Calculations on the band of the La-O stretch of O bonded to Hf and La (mixed with the skeletal bend at Hf bonded to three N and O; 2 modes per cell) at the reacting site after the step La-O-H* + Hf(NMe2)4 → La-O-Hf(NMe2)3* + HNMe2 (earlier: LaCp3 binds at O-H and loses Cp as CpH, then H2O replaces the grafted group's Cp with OH, releasing CpH (twice)) on hydroxylated α-cristobalite SiO2(101) (single silanols, 4.9 OH/nm²) (cell area 1.6 nm²) with DFT (PBEsol) (remark: another conformer than in r2SCAN+rVV10; other bonds also changed, which the equation doesn't show; the product may have lower forms) yield an average length of the stretching bonds of 2.228 Å.